{"formula": "Ga1 Pt3 Sn4 Sr2", "sg": "P-4m2, No. 115", "xc": "DFT-r2SCAN", "EFG tensor eigenvalue V_zz for Sr [×10²¹ V/m²]": 2.20, "η of the EFG at Sr": 0.96, "magnitude of the Sr quadrupole coupling constant [MHz]": 16.2, "Sr NQR frequency ν_NQR (highest line) [MHz]": 2.49, "EFG tensor eigenvalue V_zz for Ga [×10²¹ V/m²]": -6.73, "η of the EFG at Ga": 0.00}
{"formula": "Ag2Zn(SCN)4", "sg": "C2/c", "xc": "DFT-r2SCAN", "electron effective mass [m_0]": 1.40}